First-principles data

TaRhNi2 (P4/mmm) by hybrid DFT (HSE06) => electronic density of states near the Fermi level (within about 0.2 eV) 0.172 states/eV per atom, average vF 4.435 10⁵ m/s
Zn4SnTe5 (I4/mmm) by DFT (r2SCAN) => cell volume per atom 25 Å^3/atom
Cs2Li3At5 (C2/m) by hybrid DFT (HSE06) => min. optical phonon freq. at Γ (imag. as negative) 18.68 1/cm
GaAl6BN8 (F-43m), 6 GPa by DFT (PBEsol) => cell volume per atom 10 Å^3/atom
BeCd2ZnTe4 (R3m) by DFT (PBEsol) => computed bandgap energy 1.0 eV
SbCu (P63/mmc) by DFT (PBEsol) => E_form 0.0 eV atom⁻¹
EuFeGe3 (I4mm) by PBEsol+U+SOC => net spin moment 1.4 μB per atom
V5Pd (Cmmm), 3 GPa by rev-vdW-DF2 => cell volume per atom 13 Å^3/atom
K2In2As2O (C2/m) by DFT (PBEsol) (remark: doubtful) => ε(0) 16
NbVIr2O8 (Immm) by DFT (PBEsol) => E_form -1.7 eV atom⁻¹
SrMgAg5 (I-4m2) by DFT (r2SCAN) (remark: without LO-TO splitting) => highest Γ-point phonon frequency 256 1/cm
Sb4Al4P3As5 (Cm) by MACE-MPA-0 (machine-learned potential) (remark: without LO-TO splitting) => highest Γ-point phonon frequency 406 1/cm